compound  space group  method  result
LaPt3As  I4mm, no. 107  DFT-HSE06  calculated Eg (with SOC) 0.00 eV
Mg2NiPdGe2  Ibam, no. 72  DFT-r2SCAN  Bader volume averaged over Mg sites 6.5 Å³; Bader volume averaged over Ni sites 14.4 Å³; Bader volume averaged over Pd sites 19.9 Å³; Bader volume averaged over Ge sites 26.3 Å³
ScNbSnC  P63mc, no. 186  DFT-r2SCAN  Bader partial charge averaged over Sc sites 1.56 e; Bader partial charge averaged over Nb sites 1.30 e; Bader partial charge averaged over Sn sites -0.83 e; Bader partial charge averaged over C sites -2.03 e
Ba4AuZn  P4/mmm, no. 123  r2SCAN+rVV10  DOS at the Fermi level (SOC included) 0.96 per eV per atom
InNb6Te3Se5  P-6, no. 174  DFT-r2SCAN  Im ε_inter at ħω = 0.5 eV 0.99; Im ε_inter at ħω = 0.75 eV 2.2; Im ε_inter at ħω = 1 eV 12; Im ε_inter at ħω = 1.25 eV 15; Im ε_inter at ħω = 1.5 eV 14; Im ε_inter at ħω = 2 eV 16
Sc2BrCl2  C2/m  r2SCAN+rVV10 shifted to the HSE06 gap  calculated absorption edge offset above Eg 0.10 eV; photon energy at which the direct absorption coefficient reaches 10 μm⁻¹ 1.46 eV; 589 nm absorption coefficient due to k-conserving transitions 30 per μm; ideal PCE at 0.5 μm absorber thickness (direct transitions only) 29.4 %
Ba5Bi2OSe  P4/mmm  r2SCAN+rVV10  cell volume per atom 37.5 A^3/atom
NiPdGa2  P21  DFT-r2SCAN  cell volume per atom 13.6 A^3/atom
Cs3KMo2S8  P-3m1, no. 164  r2SCAN+rVV10  occupied S 3p band centre relative to the VBM -1.56 eV
Ba2Pd5P4  Fmmm  DFT-r2SCAN  cell volume per atom 20.0 A^3/atom
Cu2Fe3PdO8  R-3m, no. 166  r2SCAN+U  net spin moment 1.00 μB/atom
K3Bi3USe8  R-3m  r2SCAN+rVV10 shifted to the HSE06 gap  refractive index at 589 nm (E ⊥ c) 2.90; refractive index nc at 589 nm 2.54
TiGeO4  P21/c  DFT-r2SCAN  stiffness coefficient c46 -40.7 GPa
Mn3SnO8  R-3m, no. 166  DFT-HSE06  maximum magnitude of the atomic-sphere moment μ(Mn) 2.70 μ_B
Y3Mg4S8  C2/m, no. 12  DFT-r2SCAN  modulus of rigidity (G) 46.5 GPa; Young's modulus (Y) 116 GPa; Poisson's ratio σ 0.25; density 3.30 g/cm^3; bulk modulus of elasticity 76.7 GPa; elastic anisotropy index Aᵁ 0.35
Nd3Os  Pnma, no. 62  DFT-r2SCAN  DOS at the Fermi level (SOC included) 0.86 per eV per atom
Cu3(TeO3)2Br2  C2/m, no. 12  r2SCAN+rVV10  abs(m_spin) on Cu (SOC) 0.60 μ_B
Hf6NiRh5  Immm  DFT-r2SCAN  N_5d(EF) of Hf in states/(eV·Hf atom) 0.64; N_3d(EF) of Ni in states/(eV·Ni atom) 0.40; N_4d(EF) of Rh in states/(eV·Rh atom) 0.43
Sr2Cu15Zn2  R-3m  DFT-r2SCAN  absorption cross section per particle volume (C_abs/V) for a small sphere immersed in water, 400 to 700 nm 23 μm²/μm³; absorption cross section per particle volume (C_abs/V) for a small sphere immersed in water, 700 to 1350 nm 2.3 μm²/μm³
Y4TeSeS2  P2/m, no. 10  DFT-r2SCAN  modulus of rigidity (G) 42.4 GPa; Young's modulus (Y) 109 GPa; Poisson's ratio σ 0.28; density 5.45 g/cm^3; bulk modulus of elasticity 82.5 GPa; elastic anisotropy index Aᵁ 1.9
Pd4Ag4Au  I4/mmm, no. 139  DFT-r2SCAN  ρλ product along the least favorable axis 13.1 ×10⁻¹⁶ Ω m²
AgCrHfS4  Imma  DFT-r2SCAN  b-axis hole effective mass 0.85 m0; c-axis hole mass mh,c 0.95 m0; m*h,a 1.0 m0
Pd8Bi2S  Immm, no. 71  DFT-r2SCAN  ε1 at 633 nm -5.4; imaginary part of the dielectric function at 633 nm 21
Yb4(AsO2)2(AsO3)(AsO4)  P1, no. 1  DFT-r2SCAN  E_f -2.23 eV per atom